iridium diphosphide in P2₁/c | r²SCAN | position of the strongest Raman peak: 469 1/cm | area % of the strongest Raman peak: 26 | scattering efficiency of the strongest Raman line: 2100 ×10⁻⁹ per cm per sr | Raman efficiency (total): 8200 ×10⁻⁹ per cm per sr | average high-frequency dielectric constant ε∞: 15.03
BaS₅Sn₂ in Pccn | r²SCAN+rVV10 | maximum phonon frequency: 358 1/cm | maximum longitudinal phonon frequency at the Gamma point: 358 1/cm | mean vibrational frequency: 189 1/cm | ΘD from the first moment of the phonon DOS: 363 K | maximum phonon gap: 0 1/cm | E_ZPE: 35.2 meV per atom
BrCdS₂Sb in C2/m | r²SCAN | frequency ω of the strongest infrared-active mode: 116 1/cm | IR intensity of the most intense mode: 1018 km/mol | total IR intensity: 2102 km/mol | highest longitudinal-optic (LO) polar mode frequency: 336 1/cm
calcium lanthanum sulfide in I4̄2d | r²SCAN | stiffness matrix element C11: 133 GPa | stiffness matrix element C12: 31.2 GPa | stiffness matrix element C13: 38.5 GPa | stiffness matrix element C33: 122 GPa | stiffness matrix element C44: 30.4 GPa | stiffness matrix element C66: 28.4 GPa
gittinsite (CaO₇Si₂Zr) | r²SCAN | stiffness matrix element C11: 273 GPa | stiffness matrix element C12: 89.9 GPa | stiffness matrix element C13: 108 GPa | stiffness matrix element C22: 207 GPa | stiffness matrix element C23: 125 GPa | stiffness matrix element C33: 225 GPa
LiO₆OsSr₃ in R3̄c | r²SCAN | maximum phonon frequency: 706 1/cm | mean vibrational frequency: 295 1/cm | ΘD from the first moment of the phonon DOS: 565 K | maximum phonon gap: 95 1/cm | E_ZPE: 54.8 meV per atom | specific heat at constant volume at 298 K: 0.407 kJ/(kg K)
goethite (iron(III) oxide-hydroxide) in Pnma | r²SCAN+U | ΔEf: -1.49 eV per atom; vs observed: formation enthalpy = -558.1 kJ/mol (goethite, 298 K)
Ag3PS4 in Pmn21 | r²SCAN | frequency ω of the strongest infrared-active mode: 503 1/cm | IR intensity of the most intense mode: 706 km/mol | total IR intensity: 2196 km/mol | highest longitudinal-optic (LO) polar mode frequency: 539 1/cm
CdCsLuTe₃ in Cmcm | r²SCAN+rVV10 | rms atomic displacement of cesium per Cartesian direction at 0 K: 0.051 Å | rms atomic displacement of lutetium per Cartesian direction at 0 K: 0.038 Å | rms atomic displacement of cadmium per Cartesian direction at 0 K: 0.045 Å | rms atomic displacement of tellurium per Cartesian direction at 0 K: 0.041 Å
thallium(I) triiodide in Pnma | r²SCAN+rVV10 and r²SCAN | frequency ω of the strongest infrared-active mode: 154 1/cm | IR intensity of the most intense mode: 66.0 km/mol | total IR intensity: 334 km/mol | highest longitudinal-optic (LO) polar mode frequency: 163 1/cm
AgBSe₂ in P1̄ | r²SCAN+rVV10 | ΔEf: -0.06 eV per atom
AsMgPSn in Cc, CB electrons | HSE06+SOC | maximum S²σ/τ at 300 K for abs(S) ≥ 100 μV/K: 1.4 ×10¹⁰ W/(m K² s)
Ag₂AlGaTe₄ in I4̄ | r²SCAN+rVV10 and r²SCAN (remark: signs depend on the cell's orientation) | e14 component of the piezoelectric stress tensor: 0.11 C/m2 | e15 component of the piezoelectric stress tensor: 0.01 C/m2 | e31 component of the piezoelectric stress tensor: 0.01 C/m2 | e36 component of the piezoelectric stress tensor: -0.02 C/m2
AlCr₅Se₈ in F4̄3m, calculated at 300 K | r²SCAN | lattice thermal conductivity κL: 9.9 W/(m·K) | isotopically pure lattice thermal conductivity: 10 W/(m·K) | polycrystalline lattice thermal conductivity (100 nm grain size): 4.3 W/(m·K) | lattice thermal diffusivity: 5.5 mm²/s | isochoric heat capacity Cv: 1.81 MJ/(m³ K) | specific-heat-weighted anharmonic phonon linewidth in percent of frequency: 0.62
praseodymium formate in R3m | r²SCAN | electron–LO-phonon coupling constant αe: 3.83 | electron-polaron binding energy Eb: 205 meV | electron-polaron mass m_pol: 3.2 m₀ | dimensionless Fröhlich hole–phonon coupling constant: 8.90 | effective LO phonon energy ħω_LO: 51 meV
Mg2SiSe4 in Pnma, at 300 K | r²SCAN | intragranular κ_lat along the a axis (grain size 100 nm): 1.4 W/(m·K) | lattice contribution to the thermal conductivity along b within one grain of size 100 nm: 1.9 W/(m·K) | phonon thermal conductivity in the c direction inside one 100 nm grain: 2.7 W/(m·K)